Calculations on a Ti–Sn defect pair (Ti_Hf–Sn_Hf) in monoclinic HfO2 (space group P2_1/c, monoclinic) (charge +1, spin 1/2, about C1 symmetry, nucleus: Hf with 7 O at 2.03 to 2.23 Å, 2.23 Å from the atom with the most spin) with PBEsol on HSE06 geometries (remark: hardly checked against measurements for such a metal; the isotropic part lacks core polarization) yield an A_iso(¹⁷⁷Hf) of -10.2 MHz and a ¹⁷⁷Hf dipolar HFC A_dip (A∥ = A_iso + 2A_dip) of -0.29 MHz.